r2SCAN+rVV10 gives Ti(NMe2)4 adsorbed on fluorinated bixbyite Y2O3(111), with 3.1 bridging F per nm² (coverage 0.52 per nm², intact) a shortest interfacial N-Y bond, adsorbate N to substrate Y of 2.57 Å, a shortest interfacial Ti-O bond, adsorbate Ti to substrate O of 2.07 Å, a largest change in d(Ti–N) from the free to the adsorbed molecule of 0.159 Å, a largest change in d(C–N) from the free to the adsorbed molecule of 0.021 Å and a largest change in d(C–H) from the free to the adsorbed molecule of 0.013 Å.